DFT results

r2SCAN run on nickel silicide NiSi (space group #62), freestanding 1.11-nm-thick (001)-oriented thin film, 16-atomic-layer slab, Si-terminated on both sides, unrelaxed spacing of 0.59 Å to the subsurface Ni layer (remark: this method missed its lab check on elements' work functions) finished: work function = 4.51 eV
r²SCAN+rVV10 run on Pbcn HfO₂ (111) slab in vacuum (5 cation layers), indexed using lattice parameters 4.9, 5.7 and 5.2 Å, applied biaxial strain of +1.5%, nothing adsorbed (remark: the same calculation in HSE06 missed its lab check; the k-mesh can miss a band edge) finished: ionisation energy (from the bulk band edge, mean of both faces) = 7.74 eV
r2SCAN run on a-InGaZnO (In:Ga:Zn = 2:2:1), In atom (with a share of the trapped electrons; neighbours O at 2.11, 2.16 and 2.34 Å; nearest metal Ga at 2.65 Å; 2.75 Å from the defect) at interstitial H (charge -1; as a hydroxyl; nearest metals Ga at 2.3 Å, In at 2.5 Å, In at 2.7 Å, In at 2.9 Å and Zn at 3.2 Å) (remark: such values missed their lab check, which had only other elements; a learned potential made the glass; metals trap two of the electrons, and in HSE06 such forms are almost never as stable as charge +1; the sign means little, as η is near 1) finished: quadrupole coupling C_Q of ¹¹⁵In = 333 MHz, field-gradient asymmetry η = 0.93
r²SCAN-D4//ωB97X-D3(BJ) run on gas-phase dissociative ionization e⁻ + AlMe(NH2) → AlMe + NH2⁺ + 2 e⁻ (remark: not checked against measurements) finished: thermochemical threshold energy at 0 K = 14.23 eV
r²SCAN+rVV10 with HSE06 band edges + a hydrogenic model with r²SCAN's band mass run on ZB InAs, Bᵢ (remark: a lower state may be missing; spin-orbit coupling matters here, and is left out; this method missed its lab check) finished: transition level above valence band (+1/0) = 0.42 eV, transition level below conduction band (+1/0) = 0.00 eV
r2SCAN run on Cu (space group #225), Pt replacing Cu at the coherent twin interface with (111) twin plane finished: Bader charge of Pt (on the site nearest the fault plane) = -0.74 e, distance from Pt to its nearest atom (on the site nearest the fault plane) = 2.57 Å, Bader charge of Pt (far from the fault) = -0.74 e, distance from Pt to its nearest atom (far from the fault) = 2.569 Å, relaxation volume (far from the fault) = 4.8 Å³
B3LYP-D4/C-PCM run on the second intermediate in the aqueous cleavage of the Si-N bond of Si(NH2)3-NHCH3 (a cluster model of SiCN) by OH⁻, 3 further explicit waters, etchant at 1 mol/L, associative path; at this point: adduct finished: Si-N distance (bond to the leaving group) = 2.071 Å, Si-O distance (new bond) = 1.758 Å, angle between the new bond and the bond to the leaving group = 178 degrees
r²SCAN+rVV10 run on OH-terminated a-InGaZnO₄ (rearranged) after substitution of Br for 1.7 OH per nm², reaction OH(surface) + 1/2 Br2(g) → Br(surface) + 1/2 O2(g) + 1/2 H2(g), 1.16 nm² surface cell (remark: not checked against measurements; one patch of a glass that a learned potential made) finished: mean reaction energy (from zero up to this coverage) = 1.01 eV
rev-vdW-DF2 run on an adlayer of TiCp on N/Ti-terminated TiN(100), 1.34 nm² cell finished: work function (0.7 per nm²) = 3.48 eV, mean Bader charge per adsorbate (0.7 per nm²) = 0.44 e, work function (2.2 per nm²) = 3.51 eV, work function (3.7 per nm²) = 3.44 eV, mean Bader charge per adsorbate (3.7 per nm²) = 0.29 e, work function (5.2 per nm²) = 3.06 eV
ωB97M-V/C-PCM//B3LYP-D4 run on Si(OH)₂O(SiH₂O)₂ ring + OH⁻ reaction (aqueous, Si-O cleavage at Si(OH)₂-O, strained SiO₂ cluster model), 3 additional explicit H₂O, etchant at 1 mol L⁻¹, associative reaction path (remark: this method missed its lab check) finished: Gibbs energy barrier at 25 °C (largest rise from the reactants or any minimum reached first) = 54.9 kJ/mol, log10 of the Eyring rate per bond in s⁻¹ (25 °C, 1 mol/L of etchant) = 3.2
HSE06 run on alpha-quartz SiO2 (space group P3221), As on Si's site next to a vacancy of O, net spin 1 μB at charge +2 and 0 μB at charge +1, in a metastable form at charge +2 (remark: from an extrapolated curve; such barriers missed their lab check, and real ones can be far lower) finished: Marcus capture barrier (hole capture at charge +1) = 0.16 eV
r2SCAN run on beta-Si3N4 (space group P63/m), interstitial N, charge -3 (remark: such values missed their lab check) finished: initial-state N 1s binding-energy shift from the perfect crystal (one atom 0.0 Å from the defect's centre) = -2.59 eV, initial-state N 1s binding-energy shift from the perfect crystal (mean over 2 atoms 2.5 Å from the defect's centre) = -1.30 eV, initial-state N 1s binding-energy shift from the perfect crystal (one atom 2.6 Å from the defect's centre) = -1.31 eV, initial-state N 1s binding-energy shift from the perfect crystal (mean over 6 atoms 2.8 Å from the defect's centre) = -1.36 eV, initial-state N 1s binding-energy shift from the perfect crystal (mean over 3 atoms 4.4 Å from the defect's centre) = -3.03 eV, initial-state N 1s binding-energy shift from the perfect crystal (one atom 5.2 Å from the defect's centre) = -1.37 eV
r²SCAN on rescaled PBEsol geometries run on CoAl (space group Pm-3m), free-standing 0.4 nm thick (110) film, 2 atomic layers, 300 K, current along [1-10] (remark: not checked against measurements; functionals differ widely on its moments) finished: ballistic conductance per width (Fermi level shifted by -0.2 eV) = 5.26 G₀/nm, ballistic conductance per width (Fermi level shifted by -0.1 eV) = 5.17 G₀/nm, ballistic conductance per width (Fermi level shifted by +0.1 eV) = 5.53 G₀/nm, ballistic conductance per width (Fermi level shifted by +0.2 eV) = 5.86 G₀/nm
ωB97X-D3(BJ) run on gas-phase oxidative addition Ru(CH3)Cp(CO) + SiH4 → RuH(SiH3)(CH3)Cp(CO) (remark: the bond is only partly broken in the product) finished: Si-H distance (broken bond, in the product) = 1.93 Å, Si-H Mayer bond order (broken bond, in the product) = 0.26, Ru-Si distance (new bond in the product) = 2.37 Å, Ru-Si Mayer bond order (new bond in the product) = 0.81, Ru-H distance (new bond in the product) = 1.60 Å, Ru-H Mayer bond order (new bond in the product) = 0.64
LAK ΔSCF on r²SCAN geometries run on Ga-Zn-O in the amorphous phase (Ga:Zn at. ratio 2:1), Ga atom (neighbours O at 1.83, 1.85 and 1.89 Å; H at 1.57 Å; nearest metal Ga at 3.00 Å; 1.57 Å from the defect) at an O vacancy holding one H (charge +1; as H on metal; the missing O was bonded to 2 Ga and 2 Zn; nearest metals Ga at 1.8 Å, Zn at 2.1 Å, Ga at 2.4 Å, Zn at 2.6 Å and Ga at 3.4 Å) (remark: not checked against measurements; a learned potential made the glass; without the cell's charged background, about 0.2 eV higher per unit of positive charge) finished: core-level Ga 2p binding-energy shift (relative to its element's mean in the defect-free film) = -0.10 eV
r2SCAN run on F_O in amorphous In-Ga-Zn-O (In:Ga:Zn = 3:1:1), charge -1, as a fluoride ion, with two electrons trapped near it, with F bonded to Ga at 1.98 Å, In at 2.17 Å, Zn at 2.33 Å (remark: a learned potential made the glass; the ion has left its site, so it's more like an interstitial near a neutral vacancy; in a larger cell the conduction band may take its electrons) finished: highest harmonic wavenumber of the defect's atoms, with the host held = 432 cm-1, Bader charge of that F = -0.80 e
transition-state theory on CCSD(T)//PBE0-D3(BJ) run on gas-phase reaction WF5 + SiH4 → WHF4 + SiH3F (remark: not checked against measurements) finished: log10 of the rate per molecule in s⁻¹ under 100 Pa of the co-reactant (200 °C) = -2.0, log10 of the rate per molecule in s⁻¹ under 100 Pa of the co-reactant (300 °C) = -1.2, log10 of the rate per molecule in s⁻¹ under 100 Pa of the co-reactant (400 °C) = -0.7
r²SCAN+rVV10//rev-vdW-DF2 run on dissociation of adsorbed CH₃CHOH into adsorbed CH₂CHOH and H on Co(0001) (remark: not checked against measurements) finished: reaction energy (each species adsorbed separately) = -0.37 eV
HSE06 run on LaZn5 (space group P6/mmm), r2SCAN structure finished: ballistic conductance per area (across the (0001) plane) = 0.467 ×10¹⁵ S/m², ballistic conductance per area (across the (10-10) plane) = 0.365 ×10¹⁵ S/m², ballistic conductance per area (across the (11-20) plane) = 0.375 ×10¹⁵ S/m², ballistic conductance per area (across the (10-11) plane) = 0.460 ×10¹⁵ S/m²
transition-state theory on ωB97M-V//PBE0-D3(BJ) run on the gas-phase reaction Nb(NMe2)5 + NH3 → Nb(NH2)(NMe2)4 + HNMe2 (remark: not checked against measurements; the barrier from the reactants' complex may be much higher) finished: log10 of the rate per molecule in s⁻¹ under 100 Pa of the co-reactant (200 °C) = -1.9, log10 of the rate per molecule in s⁻¹ under 100 Pa of the co-reactant (300 °C) = -1.2, log10 of the rate per molecule in s⁻¹ under 100 Pa of the co-reactant (400 °C) = -0.8
ωB97M-V without VV10//ωB97X-D3(BJ) run on gaseous BMeCl, name: chloro(methyl)boron (remark: not checked against measurements) finished: mean static electronic polarizability = 6.82 Å³
r²SCAN+rVV10 run on AlN with an amorphous structure, one N2 molecule, energetically preferred site in one glass model, centered 1.93 Å from the nearest atom of the unperturbed network, closest approach N–Al at 2.11 Å (remark: not checked against measurements; a learned potential made the glass; bonds of the glass change; for the intact gas, which may also react with the glass; the gas is partly an ion, which semilocal DFT favours) finished: solution energy (from the free gas, negative if bound) = 1.77 eV, zero-point correction to the solution energy = 0.08 eV
ωB97M-V/SMD//B3LYP-D4 with no outer waters run on [WO₄]²⁻ dianion in the aqueous phase, tetrahedral coordination, spin singlet finished: intrinsic atomic orbital charge on W = 1.99 e, mean intrinsic atomic orbital charge per oxo ligand = -1 e
r²SCAN+rVV10 run on bare Ru(0001), reaction MoCl5 → MoCl4* + Cl* at a full inhibitor layer of bis(dimethylamino)dimethylsilane (bound by SiMe2(NMe2)2 → SiC6H17N2* + ½ H2; 1.9 per nm²), 1.57 nm² cell (remark: not checked against measurements; the inhibitors move aside, over an unknown barrier) finished: reaction energy (from the separated reactants to the adsorbed products) = -4.76 eV